Computed values

MEAM (force field) predicts that Mn2Fe5 [P-1] has a shear modulus (Hill average) of 78.70 GPa, a Young's modulus (Hill average) of 202.0 GPa, a Poisson's ratio (Hill average) of 0.283, a longitudinal speed of sound in a polycrystal of 5.791 km/s, a transverse speed of sound in a polycrystal of 3.185 km/s and an elastic Debye temperature of 463.0 K.